Computed values

## Ta(110) with 7.3 F per nm² on its terrace, etch step *TaOF + *F → TaOF2(g) (the Ta is an adatom, and takes F from the terrace), 1.23 nm² cell
r2SCAN+rVV10 results
Bader charge of the reacting F atom at the transition state: -0.77 e